Computed values

| Formula | Symmetry | System | Method | Remark | Result |
|---|---|---|---|---|---|
| non-plasma ALD of iridium on (111)-oriented iridium with H2O dosed after each (MeCp)Ir(CHD) pulse | - | doses: 10 Pa for 2 s then 100 Pa for 10 s, with 5 s purges, chd: 1,3-cyclohexadiene | a mean-field microkinetic model on rev-vdW-DF2 (worse than guessing on published processes) | this model missed its lab check; the model has no sink for the precursor's carbon, so any that stays limits growth; no growth of Ir, with solid C favoured; that may be false, as this functional puts deposition too far uphill; not yet steady | net GPC (Ir, 100 °C) 0.00 atoms/nm² |
| cubic NZr | Fm-3m | interstitial Ru diffusion | PBEsol on r²SCAN geometries | not checked against measurements | E_m (3D) 0.27 eV; E_sol of Ru at the highest saddle point (μ_Ru = E_bulk) 9.01 eV |
| isolated neutral He–Sc atom pair | - | lowest electronic state found, relative to the separate atoms | scalar-relativistic PBE0 | not checked against measurements | E_int at R = 0.05 Å 8561.4 eV; E_int at R = 0.07 Å 5457.3 eV; E_int at R = 0.1 Å 3251.4 eV; E_int at R = 0.125 Å 2301.9 eV; E_int at R = 0.15 Å 1717.0 eV; E_int at R = 0.2 Å 1056.8 eV |
| the gas-phase ion-pair formation e⁻ + GeMe3Cl → GeMe2Cl⁺ + CH3⁻ + e⁻ | - | - | r²SCAN-D4//ωB97X-D3(BJ) | not checked against measurements | thermodynamic threshold energy at 0 K 10.26 eV |
| polar orthorhombic (Pca21) ZrO2 with Mg on 3.12% of the cation sites and compensating vacancies on 1.56% of the O sites | - | (111) film at -2% biaxial strain, one quasi-random Zr31MgO63 cell, lowest unconstrained path found for polarization reversal in 32 formula units | PBEsol | not checked against measurements; its saddle is one of uniform reversal | activation barrier for ferroelectric switching 18.1 meV per formula unit |
| reaction Ti(N(CH3)2)4* → Ti(N(CH3)2)3* + N(CH3)2* on Si-terminated C54-TiSi2(111) precovered with 8.8 Si per nm² | - | 1.82 nm² cell | harmonic transition-state theory on RPBE//rev-vdW-DF2 | the surface itself rearranges; the barrier may be far too high, as the path may not begin at the reactant's lowest pose; the search may have missed a lower arrangement of the layer; DFT didn't follow the whole path | log₁₀(k_−1/s⁻¹), reverse step, per site with θ = 1 for each reacting adsorbate, T = 300 °C 8.8 |
| a 6-atom Ag cluster on monolayer MoS2 | - | lowest form found, unreacted with the surface | HSE06+D3(BJ)//r²SCAN+rVV10 | the same calculation in r2SCAN+rVV10 missed its lab check | energy gain per atom on clustering of isolated adatoms (positive if clustering is favorable) 1.02 eV; per-atom atomization energy of the supported cluster, to free atoms and the bare surface 1.87 eV; fragmentation energy into adsorbed clusters of 4 and 2 atoms 2.01 eV |
| bare Pt(111) | - | reaction Ru(dmbd)(CO)3 → C9H9O3Ru* + H* (dissociative adsorption; dmbd = 2,3-dimethylbutadiene), 1.07 nm² cell | rev-vdW-DF2//r²SCAN+rVV10 | not checked against measurements; its electronic state is in doubt | binding energy before reaction (negative if bound) -2.28 eV; reaction energy ΔE, separated reactants → product -2.11 eV |